Calculated properties

At the r2SCAN level, SrPdCuSi₂ [I4̄m2] shows an electronic density of states at the Fermi level N(EF) of 0.42 per eV per atom.
According to r2SCAN, Y₂NiIr₂ [C2/c] has a width of the hyperbolic frequency range of 0.00 eV and a mean ε2 over 800–2500 nm (interband only, no Drude term) of 42.